{"compound": "Zr4ON", "space_group": "I41md", "system": "(100) surface, ending in Zr over Zr2ON", "method": "r2SCAN", "work function [eV]": 3.36}
{"compound": "zinc monoxide(10-10) surface", "space_group": "P6_3mc, #186", "system": "terminated by ZnO over ZnO", "method": "r2SCAN", "mean surface energy [J/m²]": 1.47, "filled surface states above valence top [eV]": 0.96, "mean tensile surface stress averaged over directions [N/m]": -0.4}
{"compound": "BiIn2Te4(1 0 1) surface", "space_group": "P4/nnc, #126", "system": "terminated by half a layer of Te over half a layer of In, half a layer of Te and Te", "method": "r²SCAN+rVV10", "outer atoms move out from slab middle (Te) [Å]": 0.09}
{"compound": "double perovskite La2MgGeO6", "system": "O vacancy (VO)", "method": "DD-RSH-CAM", "transition level above valence band (+2/0) [eV]": 4.21, "transition level below conduction band (+2/0) [eV]": 2.88}
{"compound": "zinc-blende cadmium(II) telluride", "system": "interstitial Ca (Ca_i) diffusion, charge state +2", "method": "r2SCAN", "remark": "this method missed its lab check", "migration barrier (in all three dimensions) [eV]": 1.09}
{"compound": "BaPt2", "space_group": "Fd-3m", "system": "(100) surface, ending in 2 Pt over Ba", "method": "r2SCAN", "work function [eV]": 3.77}
{"compound": "AgGaSiSe4", "space_group": "I-4, #82", "system": "vanadium dopant on a Ga site", "method": "HSE06", "transition level above valence band (+1/0) [eV]": 0.06, "transition level below conduction band (+1/0) [eV]": 2.58, "transition level above valence band (0/-1) [eV]": 1.61, "transition level below conduction band (0/-1) [eV]": 1.03}
{"compound": "Ag3AuSe2", "space_group": "I4132", "system": "Sm on Ag's site, in the growth that favours it most", "method": "r²SCAN with HSE06 band edges", "remark": "further charges may be stable", "formation energy with Fermi level at valence band top (charge +2) [eV]": 0.33, "formation energy with Fermi level at valence band top (charge +1) [eV]": 1.19, "formation energy with Fermi level at valence band top (charge 0) [eV]": 2.07}
{"compound": "Sr2RhSbO6", "space_group": "P21/c", "system": "Rh vacancy", "method": "HSE06", "transition level above valence band (-2/-3) [eV]": 0.73, "transition level below conduction band (-2/-3) [eV]": 1.30}
{"compound": "monoclinic zirconium oxide", "space_group": "P2_1/c, #14", "system": "Al–Al complex (AlZr–AlZr)", "method": "PBE0", "binding energy (positive if they attract) (Al_Zr(0) + Al_Zr(0) → Al_Zr–Al_Zr(0)) [eV]": 1.88, "binding energy (positive if they attract) (Al_Zr(-1) + Al_Zr(-1) → Al_Zr–Al_Zr(-2)) [eV]": 0.07}
{"compound": "La4Al2O9", "space_group": "P2_1/c, #14", "system": "N dopant on an O site (NO), site 4e at 0.06 0.74 0.88", "method": "r²SCAN with HSE06 band edges", "zero phonon line (electron capture at charge 0) [eV]": 3.47, "relaxation energy (electron capture at charge 0) [eV]": 1.12, "mean phonon energy (electron capture at charge 0) [meV]": 61, "lower bound on the Huang Rhys factor (electron capture at charge 0)": 18.5, "classical barrier to nonradiative capture (electron capture at charge 0) [eV]": 1.23, "emission peak if radiative (electron capture at charge 0) [eV]": 2.35}
{"compound": "barium metaniobate", "space_group": "Pbam, #55", "system": "Mo dopant on a Nb site (MoNb)", "method": "r²SCAN with HSE06 band edges", "emission width at 300 K (hole capture at charge 0) [eV]": 0.65}